Formula, Functional, Shortest interatomic distance across the interface [Å], Dipole potential step across the interface [eV]
BaTiO3(100) (Amm2) covered by CrO2(100) (P4_2/mnm), r²SCAN+rVV10, 1.79, 1.24
"AgInS2(110) (I-42d) covered by TaN(10-10) (P-6m2), coincidence cell 3", r²SCAN+rVV10, 2.35, -0.335
InI(010) (Cmcm) covered by Al(111) (Fm-3m), r²SCAN+rVV10, 2.97, 0.215
P21/m HfTe3(001) on R-3m CdCN2(01-12), r²SCAN+rVV10, 3.31, -0.111